Relaxed structures from a DFT study of Al on Si's site next to a vacancy of O in Si2N2O (Cmc21)

They can include metastable forms, forms that only their symmetry keeps from distorting, and reference structures, such as a clean host or a free molecule. Many lattices were held, and may come from another functional. Learned potentials proposed many of the starting structures, and made any amorphous part.

A supercell with the defect (1 Al, 32 N, 15 O and 31 Si atoms, charge -1), relaxed in r2SCAN:
79
Lattice="8.8847 5.501 0 4.4423 -8.2515 4.8559 4.4423 2.7505 -9.7118" pbc="T T T"
Si 7.327 -0.826 -7.291
Si 5.991 1.922 -7.292
Si 11.764 1.923 -7.286
Si 10.44 4.654 -7.288
O 4.418 1.586 -7.066
O 8.87 4.332 -6.959
N 6.95 0.688 -6.545
N 10.852 0.672 -6.53
N 6.358 3.435 -6.537
N 11.378 3.421 -6.518
N 15.273 3.443 -6.534
N 10.811 6.174 -6.527
Si 6.012 -1.911 -4.858
Si 11.991 -1.918 -4.851
Al 14.596 -1.897 -4.863
Si 7.329 0.823 -4.87
Si 10.497 0.804 -4.854
Si 6.016 3.575 -4.854
Si 11.748 3.582 -4.852
Si 10.448 6.325 -4.858
Si 16.175 0.811 -4.84
O 8.874 -4.353 -4.597
O 8.913 1.11 -4.617
O 13.322 3.928 -4.616
N 6.381 -3.41 -4.103
N 11.418 -3.433 -4.101
N 6.944 -0.677 -4.106
N 10.933 -0.686 -4.106
N 15.713 -0.63 -4.072
N 6.391 2.052 -4.132
N 11.394 2.07 -4.096
N 10.806 4.814 -4.095
Si 10.487 -0.83 -2.454
Si 16.158 -0.826 -2.454
Si 6.024 -3.574 -2.428
Si 11.754 -3.586 -2.425
Si 7.326 -0.815 -2.431
Si 6.007 1.929 -2.447
Si 11.755 1.928 -2.421
Si 10.423 4.674 -2.419
O 8.906 -1.153 -2.231
O 4.44 1.514 -2.215
O 13.33 1.61 -2.171
O 8.855 4.328 -2.173
N 6.278 3.451 -1.764
N 6.937 -4.817 -1.658
N 6.403 -2.064 -1.671
N 11.394 -2.065 -1.675
N 1.919 0.686 -1.674
N 6.953 0.692 -1.68
N 10.825 0.684 -1.674
N 11.374 3.439 -1.672
Si 7.312 -4.682 0.007
Si 2.87 -1.916 0
Si 6.027 -1.929 0.005
Si 11.754 -1.921 -0.001
Si 10.434 0.832 -0.002
Si 1.569 0.85 0.006
Si 7.272 0.851 0.012
O 4.448 -1.598 0.239
O 8.865 1.17 0.249
O 8.885 -4.352 0.256
O 13.322 -1.572 0.256
N 11.393 -3.43 0.739
N 6.971 -0.703 0.749
N 11.388 2.066 0.748
N 6.94 -6.194 0.754
N 6.383 -3.442 0.762
N 1.939 -0.678 0.75
N 10.815 -0.68 0.751
N 6.292 2.004 0.769
Si 7.32 -6.342 2.428
Si 6.043 -3.599 2.446
Si 11.71 -3.6 2.436
Si 10.466 -0.825 2.431
O 4.457 -3.909 2.682
O 8.894 -1.147 2.693
N 6.991 -4.828 3.184
N 11.389 -2.063 3.18

A supercell with the defect (1 Al, 32 N, 15 O and 31 Si atoms, charge -1), relaxed in HSE06:
79
Lattice="8.8847 5.501 0 4.4423 -8.2515 4.8559 4.4423 2.7505 -9.7118" pbc="T T T"
Si 7.324 -0.825 -7.29
Si 5.994 1.924 -7.29
Si 11.761 1.925 -7.285
Si 10.444 4.657 -7.287
O 4.418 1.604 -7.078
O 8.871 4.353 -6.971
N 6.939 0.684 -6.541
N 10.864 0.668 -6.525
N 6.37 3.432 -6.533
N 11.366 3.417 -6.513
N 15.284 3.44 -6.529
N 10.825 6.171 -6.522
Si 6.014 -1.913 -4.857
Al 14.597 -1.899 -4.862
Si 7.327 0.821 -4.869
Si 10.499 0.802 -4.853
Si 6.019 3.573 -4.852
Si 11.746 3.579 -4.85
Si 10.451 6.324 -4.856
Si 11.988 -1.921 -4.85
Si 16.173 0.809 -4.839
O 8.875 -4.372 -4.606
O 8.912 1.092 -4.628
O 13.322 3.908 -4.626
N 6.394 -3.407 -4.098
N 11.408 -3.429 -4.098
N 6.932 -0.674 -4.102
N 10.945 -0.683 -4.101
N 15.701 -0.626 -4.066
N 6.403 2.055 -4.127
N 11.381 2.073 -4.091
N 10.819 4.817 -4.09
Si 10.489 -0.828 -2.453
Si 16.157 -0.824 -2.453
Si 6.026 -3.573 -2.427
Si 11.752 -3.583 -2.424
Si 7.323 -0.814 -2.43
Si 6.009 1.93 -2.446
Si 11.752 1.93 -2.42
Si 10.425 4.676 -2.419
O 8.906 -1.135 -2.244
O 4.44 1.53 -2.224
O 13.33 1.628 -2.184
O 8.855 4.346 -2.186
N 6.286 3.449 -1.761
N 6.926 -4.82 -1.653
N 6.414 -2.068 -1.666
N 11.382 -2.068 -1.671
N 1.929 0.683 -1.669
N 6.942 0.688 -1.676
N 10.836 0.68 -1.67
N 11.362 3.435 -1.667
Si 7.311 -4.684 0.009
Si 2.868 -1.919 0.001
Si 6.029 -1.932 0.006
Si 11.753 -1.923 0
Si 1.572 0.848 0.008
Si 7.271 0.848 0.013
Si 10.436 0.829 -0.001
O 8.886 -4.372 0.246
O 4.448 -1.618 0.228
O 13.323 -1.591 0.245
O 8.866 1.15 0.239
N 11.382 -3.425 0.743
N 6.928 -6.19 0.76
N 6.395 -3.439 0.767
N 1.952 -0.674 0.755
N 6.958 -0.7 0.754
N 10.828 -0.676 0.755
N 6.304 2.008 0.773
N 11.376 2.069 0.753
Si 7.318 -6.34 2.43
Si 6.045 -3.598 2.447
Si 11.708 -3.598 2.435
Si 10.468 -0.823 2.432
O 4.457 -3.891 2.67
O 8.894 -1.129 2.681
N 6.982 -4.83 3.189
N 11.377 -2.066 3.185

A supercell with the defect (1 Al, 32 N, 15 O and 31 Si atoms, charge -1), relaxed in PBEsol:
79
Lattice="8.8847 5.501 0 4.4423 -8.2515 4.8559 4.4423 2.7505 -9.7118" pbc="T T T"
Si 7.331 -0.831 -7.294
Si 5.985 1.917 -7.294
Si 11.769 1.919 -7.29
Si 10.433 4.648 -7.292
O 4.414 1.548 -7.055
O 8.869 4.293 -6.939
N 6.966 0.692 -6.554
N 10.836 0.675 -6.539
N 6.337 3.439 -6.544
N 11.396 3.426 -6.527
N 15.254 3.448 -6.543
N 10.79 6.176 -6.535
Si 6.006 -1.902 -4.861
Si 12.003 -1.915 -4.853
Al 14.581 -1.893 -4.866
Si 7.335 0.829 -4.873
Si 10.497 0.81 -4.857
Si 6.012 3.582 -4.854
Si 11.753 3.59 -4.854
Si 10.442 6.332 -4.859
Si 16.175 0.816 -4.843
O 8.871 -4.325 -4.573
O 8.916 1.14 -4.595
O 13.321 3.969 -4.596
N 6.362 -3.411 -4.112
N 11.43 -3.433 -4.109
N 6.961 -0.679 -4.115
N 10.932 -0.688 -4.115
N 15.713 -0.634 -4.082
N 6.374 2.049 -4.14
N 11.414 2.069 -4.104
N 10.787 4.811 -4.102
Si 10.488 -0.835 -2.459
Si 16.159 -0.833 -2.459
Si 6.022 -3.581 -2.43
Si 11.758 -3.593 -2.427
Si 7.333 -0.821 -2.434
Si 6.003 1.923 -2.449
Si 11.761 1.924 -2.423
Si 10.417 4.668 -2.421
O 8.91 -1.189 -2.219
O 4.442 1.478 -2.192
O 8.854 4.292 -2.15
O 13.332 1.575 -2.148
N 6.256 3.456 -1.772
N 6.956 -4.815 -1.667
N 6.39 -2.062 -1.679
N 11.416 -2.062 -1.684
N 1.9 0.69 -1.681
N 6.972 0.696 -1.689
N 10.809 0.687 -1.683
N 11.391 3.443 -1.68
Si 7.318 -4.676 0.006
Si 2.876 -1.909 -0.002
Si 6.025 -1.924 0.003
Si 11.76 -1.914 -0.002
Si 10.429 0.839 -0.005
Si 1.563 0.856 0.005
Si 7.276 0.859 0.009
O 8.885 -4.315 0.28
O 4.451 -1.562 0.259
O 13.323 -1.533 0.28
O 8.865 1.208 0.269
N 6.96 -6.198 0.747
N 11.413 -3.432 0.732
N 1.924 -0.679 0.742
N 6.993 -0.705 0.739
N 10.796 -0.682 0.742
N 11.405 2.064 0.739
N 6.365 -3.446 0.755
N 6.272 2.003 0.758
Si 7.326 -6.348 2.427
Si 6.039 -3.606 2.445
Si 11.713 -3.606 2.435
Si 10.462 -0.83 2.428
O 4.457 -3.943 2.704
O 8.894 -1.183 2.716
N 7.007 -4.826 3.178
N 11.407 -2.058 3.171

A supercell with the defect (1 Al, 32 N, 15 O and 31 Si atoms, charge -1), relaxed in RPBE:
79
Lattice="8.8847 5.501 0 4.4423 -8.2515 4.8559 4.4423 2.7505 -9.7118" pbc="T T T"
Si 7.337 -0.839 -7.294
Si 5.976 1.908 -7.295
Si 11.777 1.91 -7.29
Si 10.425 4.636 -7.294
O 4.411 1.496 -7.044
O 8.867 4.237 -6.927
N 6.99 0.697 -6.562
N 6.31 3.443 -6.552
N 15.228 3.452 -6.552
N 10.809 0.681 -6.548
N 11.422 3.431 -6.535
N 10.759 6.18 -6.545
Si 5.998 -1.891 -4.862
Si 12.011 -1.908 -4.854
Al 14.57 -1.886 -4.866
Si 7.342 0.839 -4.874
Si 10.495 0.821 -4.857
Si 6.006 3.591 -4.854
Si 11.759 3.603 -4.855
Si 10.434 6.342 -4.86
Si 16.177 0.825 -4.844
O 8.867 -4.276 -4.556
O 8.918 1.189 -4.576
O 13.32 4.026 -4.58
N 6.333 -3.414 -4.121
N 11.449 -3.438 -4.115
N 6.988 -0.683 -4.124
N 10.922 -0.687 -4.121
N 15.725 -0.636 -4.09
N 6.349 2.044 -4.149
N 11.441 2.069 -4.112
N 10.759 4.808 -4.11
Si 10.487 -0.843 -2.459
Si 16.16 -0.842 -2.462
Si 6.016 -3.588 -2.431
Si 11.763 -3.604 -2.428
Si 7.341 -0.828 -2.435
Si 5.997 1.915 -2.449
Si 11.768 1.918 -2.423
Si 10.41 4.661 -2.42
O 8.914 -1.239 -2.206
O 4.442 1.43 -2.177
O 13.332 1.526 -2.131
O 8.854 4.241 -2.13
N 6.23 3.46 -1.782
N 6.98 -4.811 -1.675
N 6.367 -2.057 -1.687
N 11.445 -2.058 -1.691
N 1.874 0.697 -1.69
N 6.999 0.701 -1.697
N 10.785 0.693 -1.691
N 11.418 3.45 -1.688
Si 7.324 -4.667 0.004
Si 2.884 -1.898 -0.002
Si 6.021 -1.914 0.003
Si 11.766 -1.906 -0.001
Si 10.424 0.849 -0.005
Si 1.554 0.865 0.004
Si 7.285 0.868 0.009
O 8.885 -4.262 0.294
O 4.452 -1.508 0.277
O 13.322 -1.481 0.299
O 8.867 1.261 0.286
N 6.986 -6.202 0.737
N 6.338 -3.451 0.746
N 11.44 -3.438 0.725
N 1.898 -0.683 0.733
N 7.023 -0.71 0.73
N 10.77 -0.687 0.733
N 11.433 2.06 0.731
N 6.249 1.994 0.75
Si 7.333 -6.357 2.426
Si 6.033 -3.614 2.444
Si 11.718 -3.616 2.436
Si 10.456 -0.839 2.427
O 4.456 -3.992 2.725
O 8.895 -1.236 2.736
N 7.031 -4.822 3.168
N 11.433 -2.054 3.162
